Computed values

Formula & Symmetry & System & measured & Functional & Remark & Result \\
\hline
tetragonal TiAu2Cu(110) & No. 123 & 6.3 Å thick & - & PBEsol+DMFT & - & max. long-lived d moment (PM state) 0.644 μ_B; max. instantaneous d moment 1.741 μ_B; QP mass enhancement 1.528 \\
HfCo8 & I4/mmm & Ni substituting for Co (next to 10 Co and 2 Hf), 1 in 24 & - & PBEsol & - & cell length a 7.571 Å; unit-cell parameter c 3.569 Å; mean distance between the dopant and its 12 nearest neighbours 2.543 Å; change in average atomic volume -0.030 % \\
Pt3TeS4Se & - & neutral Te-on-Se antisite (TeSe) in a sheet, 36-atom supercell & - & r2SCAN+rVV10 & doubtful & ionization potential (IP) 5.6 eV \\
monoclinic FeC6N6H8O2 & No. 12 & - & - & HSE06 & doubtful & calculated maximum bandgap in the neighbourhood of the Fermi energy 3.226 eV \\
triclinic ordered RbAsS0.5Se1.5 & No. 1 & - & - & HSE06 & - & cell length a 6.723 Å; lattice constant b 6.827 Å; unit-cell parameter c 7.050 Å \\
Co7NiB8 & Pm & neutral B vacancy (site 3 of 8), 32-atom cell & - & PBEsol & doubtful: the average over energy may be far from the value at the Fermi level itself, and can even change the other way & DOS within ~0.4 eV of EF 0.586 states/eV per atom \\
monoclinic TiHf2TaSe8 & No. 10 & Sb substitutional on Se (SbSe) (site 2 of 4), 1 out of 16 & - & r2SCAN+D3(BJ) & - & cell length a 6.314 Å; lattice constant b 3.638 Å; unit-cell parameter c 12.44 Å; mean distance between the dopant and its 3 nearest neighbours 2.809 Å; change in average atomic volume 0.880 % \\
2H-Ag & - & substitutional Pb impurity (PbAg), 1 out of 36 & - & r2SCAN & - & DOS within ~0.4 eV of EF 0.250 states/eV per atom \\
Ba2AuCu & Amm2 & (010) surface, 11.3 Å film & - & r2SCAN & - & calculated VBM–CBM gap 0.0 eV \\
chalcopyrite AgInS2 & I-42d & - & band gap = 1.87 eV (chalcopyrite, 300 K) & LDA & - & calculated maximum bandgap in the neighbourhood of the Fermi energy 0.361 eV; calculated gap between the highest occupied and lowest unoccupied levels 0.361 eV \\
tetragonal Hf2ZrPd9 & No. 123 & neutral H interstitial (H_i), 24-atom supercell, elemental reference states & - & r2SCAN+SOC & doubtful: it includes the strain energy of another functional's geometry & defect formation energy 0.7 eV \\
rhombohedral ordered InGa0.5Al0.5O3 & No. 148 & - & - & PBEsol & - & elastic tensor component C33 211.2 GPa; elastic tensor component C44 73.16 GPa; νH 0.268; longitudinal sound speed in the polycrystalline material 6.414 km/s; polycrystalline transverse sound velocity 3.610 km/s; Debye temperature derived from elastic moduli 545.5 K \\
tetragonal MgLa2Pd2 & No. 127 & neutral O interstitial (O_i), 30-atom supercell, elemental reference states & - & PBEsol & - & defect formation energy -4.9 eV \\
orthorhombic CsGaBr4(100) & No. 62 & 12.2 Å thick & - & HSE06 & - & ionization potential (IP) 7.7 eV \\
trigonal Zr6Bi2As & No. 157 & - & - & PBEsol & - & DOS within ~0.4 eV of EF 0.845 states/eV per atom \\
HgIn4As4Se & R3m & (11-20) surface, 8.6 Å film & - & AM05 & - & ionization potential (IP) 5.0 eV \\
monoclinic SrAsH(110) & No. 11 & 12.6 Å thick & - & PBEsol & - & ionization potential (IP) 3.6 eV \\
Y3Fe4Si4 & I-43m & neutral Xe interstitial, 33-atom cell, from the pure elements & - & MS-PBEl & doubtful: it includes the strain energy of another functional's geometry & defect formation energy 9.4 eV \\
monoclinic ordered BAl1.5In1.5Sb2As2 & No. 5 & - & - & r2SCAN & - & density 5.086 g/cc; mean distance to the closest neighbouring atom 2.375 Å; cell length a 11.64 Å; lattice constant b 11.82 Å; unit-cell parameter c 8.188 Å; angle β between the conventional lattice vectors a and c 134.3 ° \\
orthorhombic AuAl & No. 62 & Ag substitutional on Au (AgAu), dopant: Ag, 25% & - & LDA & doubtful: the cells may differ in a second way, such as a distortion that only some of them made, so their differences needn't come from the stated change & DOS within ~0.4 eV of EF 0.229 states/eV per atom \\
Cu2InAlO4 & Pmma & Mg substituting for Cu (site 1 of 2), 1 in 8 & - & PBEsol & - & substitutional energy -1.2 eV \\
tetragonal W2Pt6CuAg3 & No. 107 & - & - & PBEsol & - & DOS within ~0.4 eV of EF 0.623 states/eV per atom; E_mix (ref. WPt3Cu2 and WPt3Ag2, both P4/mmm) 14.79 meV/atom \\
MgSnN2 & Pna21 & (100) surface, 8.9 Å film & - & r2SCAN & - & conduction band minimum below the vacuum level 4.4 eV \\
OsAl & - & (110)-oriented film, approximately 11 Å thick, with Fe on the outermost Os sites & - & WC & - & work function 4.7 eV \\
tetragonal MnAu12Ag3 & No. 123 & neutral Au monovacancy (VAu) (site 2 of 5), 32-atom supercell, elemental reference states & - & PET-OMat-S (machine-learned potential) & - & defect formation energy 0.6 eV \\
Cs3Au2I & C2/c & - & - & PBEsol & - & enthalpy of formation -0.6 eV per atom \\
monoclinic CrMn2AuN & No. 3 & As substitutional on Au (AsAu), 1 out of 6 & - & PBEsol & - & substitutional energy 0.1 eV \\
monoclinic PdAu2Sn2 & No. 15 & - & - & r2SCAN & - & min. internuclear distance 2.800 Å \\
monoclinic In3Al2NP4(010) & No. 8 & 3.9 Å thick & - & LDA & doubtful: it includes the strain energy of another functional's geometry & surface formation energy 0.7 J/m2 \\
monoclinic Al2S2Se & No. 12 & free-standing 2D crystal, 1 monolayer & - & HISS & - & calculated minimum direct band gap 4.104 eV \\
tetragonal AuO(110) & No. 88 & 4.8 Å thick & - & r2SCAN & - & mean distance to the closest neighbouring atom 2.002 Å; distance between the top and bottom atomic planes of the slab 3.480 Å; min. internuclear distance 1.953 Å \\
orthorhombic La5IrGa2(010) & No. 55 & 12.1 Å thick & - & HSE12s & doubtful: it includes the strain energy of another functional's geometry & surface formation energy 0.8 J/m2 \\